Within r2SCAN, a Zn atom (neighbours O at 1.95, 1.97, 2.11 and 2.14 Å; nearest metal Zn at 2.74 Å; 2.6 Å from the defect) at an O vacancy (charge +1; the missing O was bonded to 1 Ga and 2 Zn; nearest metals Zn at 1.8 Å, Zn at 2.6 Å, Ga at 3.5 Å, Zn at 3.6 Å and Zn at 3.6 Å) in amorphous InGaZnO4 (remark: not checked against measurements; a learned potential made the glass; it may ionize in a larger cell; the isotropic part lacks core polarization; this form is never the stable one in HSE06) is found to have a ⁶⁷Zn isotropic hyperfine parameter A_iso of 80.0 MHz, a ⁶⁷Zn hyperfine coupling A_xx (smallest-magnitude principal value) of 71.0 MHz, an intermediate-magnitude ⁶⁷Zn A-tensor principal component of 78.0 MHz and a largest-magnitude ⁶⁷Zn A-tensor principal component of 91.0 MHz.